Simulation summary

TiZrSr$_2$O$_6$ (space group P4/mmm, No. 123), pressurized to 6 GPa; PBE0; calculated band gap 4.68 eV
Ba2ZrPbO6 (space group P4/mmm); SevenNet-0 (machine-learned potential); bulk modulus 119 GPa